Calculated properties

PBE+D4 run on Li6MgCl8 (Fm-3m, No. 225) (remark: doubtful: it includes the strain energy of another functional's geometry) finished: ΔHf = -1.96 eV per atom
PBE+U run on Mg4Eu2SmAl7 (Immm, No. 71) finished: ΔHf = -0.21 eV per atom
PET-MAD-S 1.6+D3(BJ) (machine-learned potential) run on ordered Cd0.5Zn0.5Se0.5Te0.25S0.25 (P3, No. 143) finished: ΔHf = -0.74 eV per atom
r2SCAN meta-GGA run on Ga2PSb (P-4m2), P-4m2 order with 17% unlike pairs finished: ΔHf = -0.31 eV per atom
GGA-PBE run on 4H-SiC (P63mc, No. 186) (remark: doubtful: it includes the strain energy of another functional's geometry) finished: ΔHf = -0.22 eV per atom; vs experiment: formation enthalpy -66.6 kJ/mol (4H)
r2SCAN meta-GGA run on Nb3Ti2Si3 (P63/mcm, No. 193) finished: ΔHf = -0.71 eV per atom
DFT-LDA run on TiReGe (P-62m, No. 189) (remark: doubtful: it includes the strain energy of another functional's geometry) finished: ΔHf = -0.50 eV per atom
GGA-PBE run on ordered PbHf0.5Zr0.5O3 (Pmm2, No. 25) finished: ΔHf = -2.54 eV per atom
PET-OMat-S (machine-learned potential) run on ZrTa6C7 (R-3m) finished: ΔHf = -0.69 eV per atom
r2SCAN meta-GGA run on AlVGe2 (R3m, No. 160) (remark: doubtful: it includes the strain energy of another functional's geometry) finished: ΔHf = 0.24 eV per atom
PET-MAD-S 1.6 (machine-learned potential) run on Mg2Cd4BeSe7 (R3m, No. 160) finished: ΔHf = -0.94 eV per atom
MS2 run on TaNb2P3 (Cm, No. 8) (remark: doubtful: it includes the strain energy of another functional's geometry) finished: ΔHf = -0.99 eV per atom
GGA-PBEsol run on ordered Al0.5Ga0.5Bi (P4/mmm, No. 123) finished: ΔHf = 0.17 eV per atom
SevenNet-l3i5 (machine-learned potential) run on Pb2OF2 (Cmmm, No. 65) finished: ΔHf = -1.74 eV per atom
r2SCAN+rVV10 run on TaVMoO8 (Cm, No. 8) (remark: doubtful: it includes the strain energy of another functional's geometry) finished: ΔHf = -2.51 eV per atom
r2SCAN+rVV10 run on HgZnSeTe (R3m) finished: ΔHf = -0.40 eV per atom
r2SCAN+D3(BJ) run on InB2N3 (R32, No. 155) finished: ΔHf = -0.26 eV per atom
BLYP run on ordered KCl0.8Br0.2 (R-3m, No. 166) (remark: doubtful: it includes the strain energy of another functional's geometry) finished: ΔHf = -2.01 eV per atom
GGA-PBE run on Ba2OBr2 (Cmmm, No. 65) finished: ΔHf = -2.31 eV per atom
optB88-vdW run on ordered In0.5Al0.5N (R3m, No. 160) (remark: doubtful: it includes the strain energy of another functional's geometry) finished: ΔHf = -0.73 eV per atom
GGA-PBE run on Ba4HfO6 (R-3c, No. 167) finished: ΔHf = -2.85 eV per atom
PET-OMat-S (machine-learned potential) run on ScZr2V (Pmm2, No. 25) finished: ΔHf = 0.22 eV per atom
DFT-LDA run on Ag3CuCl4 (R-3m) finished: ΔHf = -0.50 eV per atom
DFT-LDA run on La2ScAlO6 (R-3) finished: ΔHf = -3.85 eV per atom
GGA-PBEsol run on La2AgCuGe4 (P-4m2, No. 115) finished: ΔHf = -0.41 eV per atom
LAK run on Na2MgPb (P63/mmc) finished: ΔHf = -0.17 eV per atom
GGA-PBE run on ordered Hg0.5Zn0.5O (P3m1, No. 156) (remark: doubtful: it includes the strain energy of another functional's geometry) finished: ΔHf = -0.72 eV per atom
SCAN run on CrMoNi6 (Pmm2, No. 25) (remark: doubtful: it includes the strain energy of another functional's geometry) finished: ΔHf = -0.01 eV per atom
GGA-PBE run on Mg3Fe3As4 (P-43m, No. 215) (remark: not the ground state; doubtful: it includes the strain energy of another functional's geometry) finished: ΔHf = 0.01 eV per atom
revPBE run on NaYZr2O6 (Amm2, No. 38), input structure: Amm2 (No. 38) (remark: doubtful: it includes the strain energy of another functional's geometry) finished: ΔHf = -2.97 eV per atom
PET-OMat-S (machine-learned potential) run on Li2MgIn (Fm-3m, No. 225) finished: ΔHf = -0.24 eV per atom
GGA-PBE run on ordered NaCl0.2Br0.8 (I4/mmm, No. 139) finished: ΔHf = -1.68 eV per atom